{"compound": "HfMoN", "space_group": "P4/nmm, no. 129", "system": "Zr atom occupying a Hf lattice site, 25% Zr", "method": "hybrid DFT (HSE06)", "density of states within about 0.4 eV of the Fermi energy [states/eV per atom]": 0.286}
{"compound": "Pt12AuSb3", "space_group": "P4/mmm", "system": "Fe substituting for Pt (site 1 of 5), 1 in 24", "method": "DFT (r2SCAN)", "density of states within about 0.4 eV of the Fermi energy [states/eV per atom]": 0.476, "near-E_F spin polarization [%]": -8.42, "total magnetization of the cell [μB]": 3.605, "maximum local spin moment [μB]": 3.522}
{"compound": "In4Al2N3P3", "space_group": "Cm", "method": "hybrid DFT (HSE06)", "density of states within about 0.4 eV of the Fermi energy [states/eV per atom]": 0.066}
{"compound": "TiCu2Al", "space_group": "Fm-3m, no. 225", "system": "Ni atom occupying a Cu lattice site, 1 in 16", "method": "r²SCAN-L", "density of states within about 0.4 eV of the Fermi energy [states/eV per atom]": 0.424}
{"compound": "MnCu4ZnAl2", "space_group": "P4/mmm, no. 123", "method": "DFT-LDA", "density of states within about 0.4 eV of the Fermi energy [states/eV per atom]": 0.382, "near-E_F spin polarization [%]": -17.73, "maximum local spin moment [μB]": 2.928}
{"compound": "HfTi3Mo2C4N2", "space_group": "C2, no. 5", "method": "hybrid DFT (HSE06)", "density of states within about 0.4 eV of the Fermi energy [states/eV per atom]": 0.258}
{"compound": "Sc3Cu2Ga9", "space_group": "C2/m, no. 12", "method": "HISS", "density of states within about 0.4 eV of the Fermi energy [states/eV per atom]": 0.270}
{"compound": "Ba7Al13", "space_group": "P-3m1", "system": "Hg substituting for Al (11-fold site), 1 in 26", "method": "DFT (r2SCAN)", "density of states within about 0.4 eV of the Fermi energy [states/eV per atom]": 0.443}
{"compound": "Ir4Co8NiPt", "space_group": "C2, no. 5", "method": "DFT (r2SCAN)", "density of states within about 0.4 eV of the Fermi energy [states/eV per atom]": 1.004, "near-E_F spin polarization [%]": -47.88, "maximum local spin moment [μB]": 2.114, "Ir2Co4Pt–Ir2Co4Ni mixing energy (Imm2 endmembers as reference) [meV atom⁻¹]": -2.388}
{"compound": "PtAgBi2O6", "space_group": "R3, no. 146", "method": "DFT (r2SCAN)", "density of states within about 0.4 eV of the Fermi energy [states/eV per atom]": 0.303}
{"compound": "Zr6RhSb2", "space_group": "P31m, no. 157", "system": "neutral Rh self-interstitial, 27-atom cell", "method": "optB88-vdW", "density of states within about 0.4 eV of the Fermi energy [states/eV per atom]": 0.804}
{"compound": "Hf2ZnAl3", "space_group": "R-3m, no. 166", "method": "hybrid DFT (HSE06)", "density of states within about 0.4 eV of the Fermi energy [states/eV per atom]": 0.333}
{"compound": "Rh2NiAl", "space_group": "Fm-3m, no. 225", "system": "Pt atom occupying a Ni lattice site, 1 in 8", "method": "DFT (r2SCAN)", "density of states within about 0.4 eV of the Fermi energy [states/eV per atom]": 0.596, "near-E_F spin polarization [%]": -50.12, "total magnetization of the cell [μB]": 15.81, "maximum local spin moment [μB]": 1.168}
{"compound": "Pd5AuCu2", "space_group": "I4/mmm, no. 139", "system": "neutral C interstitial defect, 32-atom cell", "method": "vdW-DF2", "density of states within about 0.4 eV of the Fermi energy [states/eV per atom]": 0.736}
{"compound": "Ba4Mg3", "space_group": "Cmmm, no. 65", "system": "Pb atom occupying a Mg lattice site, 1 in 12", "method": "DFT (r2SCAN)", "density of states within about 0.4 eV of the Fermi energy [states/eV per atom]": 1.251}
{"compound": "VSi2", "space_group": "I4/mmm, no. 139", "system": "Sn atom occupying a Si lattice site, 1 in 18", "method": "hybrid DFT (HSE06)", "density of states within about 0.4 eV of the Fermi energy [states/eV per atom]": 0.319}